Ti₆GaSi (P6̄m2) by DFT (r2SCAN) => magnetic moment 0.0 μB/atom